Simulation summary

Crystal & System & Theory & Remark & Mean travel of the anions relative to the cations [Å] & Effective charge of an anion over its travel [e] \\
\hline
polar orthorhombic HfO2 (space group 29) with cation-site Dy at 6.25% and compensating O vacancies on 1.56% of the O sublattice & 0 GPa, one Hf30Dy2O63 quasirandom supercell, spatially uniform +P to −P switching, tetragonal pathway & r²SCAN+rVV10 & the tetragonal structure is distorted & 0.536 & -1.95 \\
polar orthorhombic (Pca21) HfO2 with In on 6.25% of the cation sites and Ta on 6.25% of the cation sites & stress-free, one quasi-random Hf28In2Ta2O64 cell, uniform polarization reversal with the polar and spacer layers swapping roles & r²SCAN+rVV10 & - & 0.570 & -1.95 \\
wurtzite Al0.67Sc0.33N with Lu on 2.08% of the cation sites & stress-free, one quasi-random Al31Sc16LuN48 cell, uniform polarization reversal through the layered hexagonal structure & r²SCAN+rVV10 & - & 1.043 & -3.02 \\
wurtzite Zn0.67Mg0.33O with Be on 8.33% of the cation sites & stress-free, one quasi-random Zn28Mg16Be4O48 cell, uniform polarization reversal through the layered hexagonal structure & r²SCAN+rVV10 & - & 1.183 & -2.00 \\
polar orthorhombic ZrO2 (space group 29) with cation-site Gd at 6.25% and compensating O vacancies on 1.56% of the O sublattice & Zr30Gd2O63 SQS (one configuration), (001) film strained biaxially by +3%, collective polarization reversal, o-t-o path & r²SCAN+rVV10 & the tetragonal structure is no minimum here, so the path may pass by others & 0.445 & -1.85 \\
Pca2_1 Hf0.5Zr0.5O2:Ca with 3.12% Ca on the cation sublattice and 1.56% compensating plus 1.56% uncompensated V_O on the O sublattice & zero external stress, one special quasi-random Zr16Hf15CaO62 cell, domain-wall-free switching with interchange of the spacer and polar layers & r²SCAN+rVV10 & - & 0.522 & -2.01 \\
wurtzite AlN containing 16.7 at.% lanthanum relative to total cations & (0001) layer under equibiaxial strain of +2%, one Al40La8N48 special quasi-random cell, domain-wall-free polarity inversion through the h-BN-like layered structure & r²SCAN+rVV10 & - & 1.147 & -3.01 \\
polar orthorhombic ZrO2 (space group 29) with cation-site Sr at 3.12% and compensating O vacancies on 1.56% of the O sublattice & Zr31SrO63 SQS (one configuration), (111) film strained biaxially by 0%, collective polarization reversal, o-t-o path & r²SCAN+rVV10 & - & 0.529 & -1.98 \\
polar orthorhombic ZrO2 (space group 29) with cation-site Al at 6.25% and compensating O vacancies on 1.56% of the O sublattice & film orientation (111), biaxial strain -1%, one Zr30Al2O63 SQS, switching path: uniform, polar ↔ spacer layer swap & r²SCAN+rVV10 & the polar phase is strongly distorted & 0.410 & -1.97 \\
polar orthorhombic HfO2 (space group 29) with cation-site Fe at 12.5% and compensating O vacancies on 3.12% of the O sublattice & no applied stress, one quasirandom Hf28Fe4O62 supercell, single-domain homogeneous reversal, Pbcm-mediated, O crossing from one side of the cation planes to the other & r²SCAN+rVV10 & includes an atom's hop to another site & 0.763 & -2.02 \\
ZrO2 in the polar orthorhombic Pca2_1 phase & (111) film, biaxial strain ε = +3%, uniform switching, tetragonal pathway & r²SCAN+rVV10 & the tetragonal structure is no minimum here, so the path may pass by others & 0.478 & -1.95 \\
polar orthorhombic ZrO2 (space group 29) with cation-site Y at 6.25% and compensating O vacancies on 1.56% of the O sublattice & film orientation (111), biaxial strain +2%, one Zr30Y2O63 SQS, switching path: uniform, polar ↔ spacer layer swap & r²SCAN+rVV10 & - & 0.456 & -1.96 \\
wurtzite ZnO containing 8.33 at.% strontium relative to total cations & unstressed, one Zn44Sr4O48 SQS, uniform polarity inversion across the flat-layer hexagonal state & r²SCAN+rVV10 & - & 1.228 & -2.00 \\
polar orthorhombic ZrO2 (space group 29) with cation-site Ca at 3.12% and compensating O vacancies on 1.56% of the O sublattice & film orientation (001), biaxial strain +3%, one Zr31CaO63 SQS, switching path: uniform, polar ↔ spacer layer swap & r²SCAN+rVV10 & - & 0.447 & -1.83 \\
charge-compensated Al/Ga co-doped polar orthorhombic ZrO2 (Pca2_1) with Al on 6.25% and Ga on 6.25% of cation sites and vacancies on 3.12% of O sites & no applied stress, one quasirandom Zr28Al2Ga2O62 supercell, single-domain homogeneous reversal, Pbcm-mediated, O crossing from one side of the cation planes to the other & r²SCAN+rVV10 & the polar phase is strongly distorted; includes an atom's hop to another site & 0.848 & -2.00 \\
polar orthorhombic (Pca21) HfO2 with Ni on 3.12% of the cation sites and compensating vacancies on 1.56% of the O sites & stress-free, one quasi-random Hf31NiO63 cell, uniform polarization reversal through the tetragonal structure & r²SCAN+rVV10 & the tetragonal structure is distorted & 0.542 & -1.95 \\